Within HSE06+SOC, orthorhombic Ag₂CdGeTe₂Se₂ (Fmm2, orthorhombic) is found to have a mh* in the heaviest direction of 2.2 m_0, a mdh* of 0.37 m_0 and an effective density of states at the valence band edge at 300 K of 5.7e+18 cm^-3. Within DFT-r2SCAN, Ti11Rh4Zn9 (Cmmm) is found to have a formation energy from the elements of -0.43 eV atom⁻¹. rhombohedral La₂NiCoO₆ (R3̄, rhombohedral) was studied in r2SCAN+U, where its effective density of states at the valence band edge at 300 K equals 6.4e+19 cm^-3, its separation of the two highest valence bands in the VBM spin channel equals 0.03 eV and its separation of the valence-band edges of the two spin channels equals 0.58 eV. D022 NbNi₃ was studied in DFT-r2SCAN, where its shear modulus G equals 96.3 GPa, its E equals 254 GPa, its Poisson's ratio σ equals 0.32, its density ρ equals 9.26 g/cm³, its B equals 230 GPa and its universal anisotropy index A^U equals 0.48.